Computed values

## VAlB (Cmcm, orthorhombic)
r2SCAN results
mean Bader atomic volume of vanadium: 10.2 Å³
mean Bader atomic volume of aluminum: 12.1 Å³
mean Bader atomic volume of boron: 10.3 Å³

## SrNiRhP2 (I-4m2, tetragonal)
r2SCAN results
imaginary part of the interband dielectric function at 0.5 eV: 50
imaginary part of the interband dielectric function at 0.75 eV: 31
imaginary part of the interband dielectric function at 1 eV: 23
imaginary part of the interband dielectric function at 1.25 eV: 15
imaginary part of the interband dielectric function at 1.5 eV: 9.5
imaginary part of the interband dielectric function at 2 eV: 6.2

## Ca3AsP (P21/c)
r2SCAN+rVV10 results
bulk-to-shear modulus ratio: 1.70
compressional wave velocity: 5.32 km/s
transverse sound velocity: 3.05 km/s
average speed of sound: 3.39 km/s
Debye characteristic temperature: 339 K
minimum lattice thermal conductivity: 0.72 W m-1 K-1

## lead(II) hydroxide (Cm, monoclinic)
r2SCAN results
average electron effective mass: 0.49 m0

## CrFe3Rh4 (P4/mmm, tetragonal)
r2SCAN results
spontaneous magnetization: 1.44 T
P(EF): -23 %

## SrAgSbSe3 (P2_1/m, monoclinic)
r2SCAN+rVV10 results
valence-band separation Ev1 − Ev2: 0.08 eV

## CaZrSb (P4/nmm)
r2SCAN+rVV10 results
hyperbolic spectral bandwidth Δ(ħω): 0.26 eV
absorptive part ε2 of the interband dielectric function averaged from 800 to 2500 nm: 11

## Sr3Th2HfP6 (C2/m)
r2SCAN+rVV10 results
minimum Hf–P interatomic distance: 2.73 Å
minimum Th–P interatomic distance: 2.89 Å
minimum Sr–P interatomic distance: 3.04 Å